DFT results

At the SevenNet-0 (machine-learned potential) level, OsMg2H6 (Fm-3m, cubic) (-1% biaxial strain in the (111) plane) shows an E_strained − E_unstrained of 0.688 meV atom⁻¹ and a mean in-plane stress (negative in compression) of -1.328 GPa.